Computed values

[collision theory for hard spheres 5 Å across] abstraction SiH2Cl2(g) + Cl(g) → SiHCl2(g) + HCl(g) (remark: not checked against measurements; no saddle was found, and the real rate may be far lower; a second search found a slower path, over a saddle): log10 of an upper bound on the rate constant in cm³ molecule⁻¹ s⁻¹ (100 °C, high-pressure limit) = -9.4, log10 of an upper bound on the rate constant in cm³ molecule⁻¹ s⁻¹ (200 °C, high-pressure limit) = -9.3, log10 of an upper bound on the rate constant in cm³ molecule⁻¹ s⁻¹ (300 °C, high-pressure limit) = -9.3, log10 of an upper bound on the rate constant in cm³ molecule⁻¹ s⁻¹ (400 °C, high-pressure limit) = -9.2
[collision theory for hard spheres 5 Å across] gas-phase reaction WF6 + Si(O)(OSiH3)2 → W(OSiF(OSiH3)2)F5, second reactant: a molecular model of a silanone, which is an Si=O; surface modeled: silica (remark: not checked against measurements; no saddle was found, and the real rate may be far lower): log10 of an upper bound on the rate constant in cm³ molecule⁻¹ s⁻¹ (100 °C, high-pressure limit) = -9.6, log10 of an upper bound on the rate constant in cm³ molecule⁻¹ s⁻¹ (200 °C, high-pressure limit) = -9.6, log10 of an upper bound on the rate constant in cm³ molecule⁻¹ s⁻¹ (300 °C, high-pressure limit) = -9.6, log10 of an upper bound on the rate constant in cm³ molecule⁻¹ s⁻¹ (400 °C, high-pressure limit) = -9.5
[collision-limit rate theory on ωB97M-V//ωB97X-D3(BJ)] gas-phase protolysis ZnCl2 + HN(CH3)2 → Zn(N(CH3)2)Cl + HCl (remark: this method missed its lab check on rates; no saddle was found, and the real rate may be far lower): log10 of an upper bound on the rate constant in cm³ molecule⁻¹ s⁻¹ (100 °C, high-pressure limit) = -25.5, log10 of an upper bound on the rate constant in cm³ molecule⁻¹ s⁻¹ (200 °C, high-pressure limit) = -22.1, log10 of an upper bound on the rate constant in cm³ molecule⁻¹ s⁻¹ (300 °C, high-pressure limit) = -19.8, log10 of an upper bound on the rate constant in cm³ molecule⁻¹ s⁻¹ (400 °C, high-pressure limit) = -18.3
[collision-limit rate theory on CCSD(T)//ωB97X-D3(BJ)] gas-phase proton-transfer reaction NbCl5 + HCOOH → Nb(HCOO)Cl4 + HCl (remark: the same calculation in ωB97M-V missed its lab check on rates; no saddle was found, and the real rate may be far lower; a second search found a slower path, over a saddle): log10 of an upper bound on the rate constant in cm³ molecule⁻¹ s⁻¹ (100 °C, high-pressure limit) = -9.5, log10 of an upper bound on the rate constant in cm³ molecule⁻¹ s⁻¹ (200 °C, high-pressure limit) = -9.4, log10 of an upper bound on the rate constant in cm³ molecule⁻¹ s⁻¹ (300 °C, high-pressure limit) = -9.4, log10 of an upper bound on the rate constant in cm³ molecule⁻¹ s⁻¹ (400 °C, high-pressure limit) = -9.4